Compound  Symmetry  Case  Theory  Remark  Result  observed
cubic LiBaIrF₆  No. 216  -  r2SCAN meta-GGA  -  formation enthalpy -2.81 eV/atom  -
orthorhombic ScAsTe  No. 62  -  r2SCAN meta-GGA  -  theoretical density 6.09 g/cm3; signed distance to the hull of all other phases (positive above) 53 meV per atom; E_coh 4.16 eV/atom  -
hexagonal CaNb₂CN₂  No. 194  -  r2SCAN meta-GGA  -  net magnetic moment μ 0.00 μ_B/atom  -
MnP-type RhGe  -  -  anisotropic Eliashberg theory in PBEsol  -  T_c obtained by solving the anisotropic Eliashberg equations 2.4 K  superconducting temperature = 0.96 K (B31 (MnP type))
monoclinic Ti₂GeSi₃  No. 5  spin-orbit: if heavy  r2SCAN meta-GGA  -  minimum over directions of the phonon-limited resistivity ρ at room temperature (r2SCAN, with SOC correction if any) 11.43 μΩ-cm; ratio of worst-direction to best-direction resistivity in r2SCAN, after any SOC correction 1.13; ρ_ph(77 K) from Ziman's resistivity formula 1.00 μΩ-cm; temperature coefficient of the phonon-limited resistivity at room temperature (r2SCAN, with any spin-orbit correction) 0.410 % per K; r2SCAN Drude scattering time τ of electrons at room temperature, including any SOC correction 14.4 fs; plasma energy ħω_p calculated with r2SCAN, including any SOC shift 5.24 eV  -
tetragonal Ce₂O₂Te  No. 139  -  r2SCAN meta-GGA  -  max. atomic moment 0.92 μB; μ_0M_s 0.22 T; magnetic energy difference ΔE = E_other − E_FM (lowest-energy other order) 2 meV per magnetic atom  -
orthorhombic Cu₃NiPd₂O₆  No. 53  temperature: 300  Boltzmann equation in r²SCAN  without scattering by spins  directionally averaged lattice contribution to the thermal conductivity at room temperature (DFT, r2SCAN) 45.3 W/(m K); lowest directional κ_L at room temperature (r2SCAN, phonon BTE) 36.37 W/(m K); highest-to-lowest directional ratio of lattice thermal conductivity κ_l at room temperature obtained by solving the BTE with r2SCAN force constants 1.37  -
rhombohedral MgZnS₂  No. 160  -  ensemble Monte Carlo (on r²SCAN's valleys corrected by HSE06)  -  electron drift velocity reduction from E_peak to 2E_peak 29 %; peak electron drift velocity 1.92 10⁷ cm/s; field required for 90% of maximum electron velocity 84 kV/cm; μ_e along the field (Monte Carlo) 360 cm² V⁻¹ s⁻¹; threshold field E_th for peak electron velocity 110 kV/cm; electron ⟨E⟩ at 100 kV/cm 0.249 eV  -